When C5H5N5O2 (space group P-1) is calculated with r2SCAN+rVV10, the electron effective mass is 11.00 m_e.
We ran r²SCAN on K4V2O5S2 (space group C2/m) and found that its nearest neighbours (V–O) is 1.66 Å, its nearest neighbours (V–S) is 2.17 Å and its nearest neighbours (K–O) is 2.66 Å.
We ran r²SCAN on Y6AsP3S2 (space group C2/m) and found that its resistivity times mean free path along worst axis is 23.8 ×10⁻¹⁶ Ω m².
When Zr6GaBi (space group Pm-3) is calculated with r²SCAN, the electrons per atom (filled shells, Zr 4d) is 3.1, the band centre from the Fermi level (filled shells, Zr 4d) is -1.49 eV, the electrons per atom (filled shells, Ga 4s) is 1.2, the band centre from the Fermi level (filled shells, Ga 4s) is -6.68 eV, the electrons per atom (filled shells, Ga 4p) is 2.6 and the band centre from the Fermi level (filled shells, Ga 4p) is -2.17 eV.
When NbAu4Zn3 (space group P4/mmm) is calculated with r²SCAN, the absorption of a small sphere in water (400 to 700 nm) is 17 μm²/μm³ and the absorption of a small sphere in water (700 to 1350 nm) is 3.1 μm²/μm³.
We ran r²SCAN on NiIrGe2 (space group P21/m) and found that its nearest neighbours (Ni–Ge) is 2.40 Å and its nearest neighbours (Ir–Ge) is 2.44 Å.
When BaCuMnTe3 (space group Cmcm) is calculated with HSE06, the calculated band gap is 0.00 eV.
When HfRu4Sn3 (space group I4/mmm) is calculated with r²SCAN, the field gradient Vzz (Hf) is -1.36 ×10²¹ V/m², the field gradient's asymmetry (Hf) is 0.00, the quadrupole coupling size (Hf) is 111 MHz, the highest NQR line (Hf) is 23.8 MHz, the field gradient Vzz (Ru) is 0.68 ×10²¹ V/m² and the field gradient's asymmetry (Ru) is 0.53.
We ran r²SCAN on YHfRh2 (space group P4/mmm) and found that its nearest neighbours (Hf–Rh) is 2.78 Å and its nearest neighbours (Y–Rh) is 3.03 Å.
When Hf5Co3 (space group P63/mcm) is calculated with r²SCAN, the spin polarisation at Fermi level is 1 %.
When K3CoCl5 (space group I4/mcm) is calculated with HSE06, the calculated least direct gap is 4.57 eV.
We ran r²SCAN on PbZr2O2 (space group I4/mmm) and found that its wavelength (dip in reflectance) is 660 nm and its reflectance (dip in reflectance) is 31 %.